[DFT-PBEsol] Nb4MnC2S4 (P2/m), +1% uniaxial strain along [100]: net magnetization = 0.15 μB per atom
[DFT-PBEsol] ScFeCl6, 2D slab, +2% biaxial strain in its plane: net magnetization = 0.62 μB per atom
[WC] CaRuO2S (P4/mmm) (remark: doubtful): net magnetization = 0.00 μB per atom
[PBE+U] TiVO4 (Pmn21, #31), +4.5% shear strain between [001] and [100]: net magnetization = 0.17 μB per atom